With r²SCAN, we obtain for Ag3Au3Ga2 (space group Cmcm) a formation energy per atom of -0.1 eV atom⁻¹.
With r²SCAN, we obtain for Ti2MoGa2 (space group No. 127) a formation energy per atom of -0.4 eV atom⁻¹.
Calculations on SrCdP4O12 (space group No. 14) with r²SCAN yield a formation energy per atom of -2.5 eV atom⁻¹.
Calculations on WNiRhPt (space group No. 119) with r²SCAN yield a formation energy per atom of -0.3 eV atom⁻¹.
Calculations on Hf4Zn3Ga (space group No. 25) with r²SCAN yield a formation energy per atom of -0.3 eV atom⁻¹.
Calculations on NiRuZnGa (space group No. 216) with r²SCAN yield a formation energy per atom of -0.3 eV atom⁻¹.
Calculations on CaYAgTe3 (space group No. 11) with r2SCAN+rVV10 yield a formation energy per atom of -1.4 eV atom⁻¹.
With r²SCAN, we obtain for ScTaRu2 (space group No. 123) a formation energy per atom of -0.7 eV atom⁻¹.
With r²SCAN, we obtain for BaCa3Ir (space group No. 221) a formation energy per atom of -0.2 eV atom⁻¹.
Calculations on NdNiIn (space group P-62m) with r²SCAN yield a formation energy per atom of -0.5 eV atom⁻¹.
Calculations on Na2FeH2F8 (space group C2/m) with r2SCAN+U yield a formation energy per atom of -2.3 eV atom⁻¹.
With r²SCAN, we obtain for SrCaCuSi3 (space group No. 69) a formation energy per atom of -0.5 eV atom⁻¹.
With r²SCAN, we obtain for Mg4NiIn (space group Immm) a formation energy per atom of -0.1 eV atom⁻¹.
Calculations on NaTlCa2O4 (space group No. 74) with r²SCAN yield a formation energy per atom of -2.2 eV atom⁻¹.
Calculations on MgNi2Ga3 (space group Cmcm) with r²SCAN yield a formation energy per atom of -0.3 eV atom⁻¹.
Calculations on SrLaRu2Si2 (space group P4mm) with r²SCAN yield a formation energy per atom of -0.7 eV atom⁻¹.